{"compound": "Sr2ScTaO6", "space_group": "C2/m, no. 12", "method": "DFT-PBE", "static dielectric constant": 41.0}
{"compound": "ordered Cd0.5Zn0.5Se", "space_group": "P3m1, no. 156", "method": "Stillinger-Weber (force field)", "shear modulus (Hill average) [GPa]": 30.10, "Young's modulus (Hill average) [GPa]": 77.40, "elastic constant C11 [GPa]": 112.2, "elastic constant C12 [GPa]": 43.22, "elastic constant C13 [GPa]": 34.55, "elastic constant C33 [GPa]": 95.84}
{"compound": "Zr3Si5C4Ge4", "space_group": "P3m1", "system": "at 5 GPa", "method": "DFT-PBEsol", "volume [Å³/atom]": 16.4}
{"compound": "InAlO3", "space_group": "P63/mmc, no. 194", "method": "DFT-PBE", "hole mass (harmonic mean over directions) [m_e]": 1.448}
{"compound": "CoRuSi4", "space_group": "P4/mmm, no. 123", "method": "AM05", "remark": "doubtful: it includes the strain energy of another functional's geometry", "formation energy [eV/atom]": -0.47}
{"compound": "GaAlB2N4", "space_group": "Cm", "system": "+2.4% biaxial strain in the (001) plane, other dimensions held", "method": "GLLB-SC", "theoretical smallest direct gap [eV]": 5.630}
{"compound": "Ba2ZrSnO6", "space_group": "P4/mmm, no. 123", "system": "P4/mmm ordered phase, 33% dissimilar pairs", "method": "PET-OMat-S (machine-learned potential)", "energy relative to the Fm-3m order [meV/atom]": 14.06}
{"compound": "ordered Zr0.8Hf0.2O2", "space_group": "Immm, no. 71", "system": "at 12 GPa", "method": "DFT (r2SCAN)", "longest distance from Zr to its first shell of neighbours [Å]": 2.174, "change in volume [%]": -4.142}